Computed values

PBE+D3(BJ) gives a substitutional La impurity at the Hf site (La_Hf) in CdI2-type hafnium(IV) sulfide (1 in 9) an a of 3.673 Å, a lattice constant c of 5.586 Å, a ⟨d⟩ from the doped site to its 6 NNs of 2.841 Å and a relative change in volume per atom of 1.076 %. r2SCAN gives a substitutional As impurity at the Te site (As_Te) in Ga2S2Te [I4_1md] (25% As) an a of 7.082 Å, a lattice constant c of 10.28 Å, a ⟨d⟩ from the doped site to its 2 NNs of 2.440 Å and a relative change in volume per atom of -1.096 %.